{"compound": "YBiSe3", "space_group": "P21/m", "system": "Se vacancy, site 2e at 0.75 0.25 -0.02", "method": "DD-RSH-CAM", "remark": "further charges may be stable", "(2+/0) defect level above the top of the valence band [eV]": 0.93, "(2+/0) defect level below the bottom of the conduction band [eV]": 1.12, "(0/2-) defect level above the top of the valence band [eV]": 1.45, "(0/2-) defect level below the bottom of the conduction band [eV]": 0.60}
{"compound": "monoclinic S1 Se1 Si1", "space_group": "P2_1/c", "system": "N substituting for Se", "method": "HSE06", "remark": "further charges may be stable", "(0/-) defect level above the top of the valence band [eV]": 0.80, "(0/-) defect level below the bottom of the conduction band [eV]": 2.89}